HISS predicts that bcc Na has an electronic density of states near the Fermi level (within about 0.2 eV) of 0.416 states/eV per atom and a mean Fermi velocity ⟨v_F⟩ of 12.02 10⁵ m/s.